Within r²SCAN, Cu on Ga's site in zinc-blende GaSb (F-43m) (charge -2, atom: Sb with 1 Cu at 2.52 Å and 3 Ga at 2.63 Å, 2.5 Å from the defect) is found to have a Sb Bader charge q (ground state) of -0.23 e and a Bader charge difference Δq of Sb (defective minus pristine crystal) of 0.08 e. A Sb atom occupying a N lattice site (Sb_N) in titanium aluminum nitride TiAlN2 (I41/amd, #141) (chemically ordered alloy) was studied in r²SCAN, where its q_Bader(Sb) equals -1.56 e, its local magnetic moment on Sb equals 0 μ_B, its Ω_rel equals 25.8 Å3, its nearest Sb–Al separation equals 2.31 Å, its nearest Sb–Ti separation equals 2.38 Å and its nearest Sb–N separation equals 2.91 Å. Sb diffusing by the vacancy mechanism in tantalum carbide TaC (Fm-3m, #225) (replacing carbon, with a carbon-site vacancy as its partner) was studied in r²SCAN, where its net atomic charge of Sb from Bader analysis, lowest-energy state equals -0.79 e, its m_Sb, lowest-energy state equals 0 μ_B, its relaxation volume in the lowest-energy state equals 17.4 Å3, its minimum Sb-Ta distance in the ground state equals 2.54 Å and its minimum Sb-C distance in the ground state equals 3.03 Å. One excess Sb atom in iridium silicide IrSi (Pnma, #62) (having replaced one Si by kick-out, that Si pushed off its site) was studied in r²SCAN, where its q_Bader(Sb) equals 0.77 e, its local magnetic moment on Sb equals 0 μ_B, its Ω_rel equals 24.4 Å3, its nearest Sb–Ir separation equals 2.57 Å and its nearest Sb–Si separation equals 2.84 Å.